Simulation summary

Task: estimate the HSE06 result for a Ga4NP2As(010) slab (#8) (7.4 Å slab).
Answer: calculated smallest direct gap 2.298 eV

Task: estimate the GLLB-SC result for the (010) surface of Sr2HfTe4 (Pbam) (19.7 Å film).
Answer: calculated smallest direct gap 1.472 eV